Computed values

formula & space group & system & method & result \\
\hline
SrInAlTe4 & - & slab cut parallel to the (100) plane, thickness t ≈ 12 Å (ordered-cell indices), Se substitution at the outermost Te sites & HSE06 hybrid DFT & conduction band minimum below the vacuum level 4.01 eV \\
tetragonal HfTiCoIn & P4mm, tetragonal & - & DFT (PBEsol) & average volume per atom 16.8 Å3/atom \\
MnGeTe3 & R-3 & - & r2SCAN+rVV10 & heat of formation -0.28 eV/atom \\
orthorhombic Mg2Cd3STe4 & Imm2, orthorhombic & (100) surface, film thickness 9.0 Å & SevenNet-0 (machine-learned potential) & surface energy σ 0.22 J m⁻² \\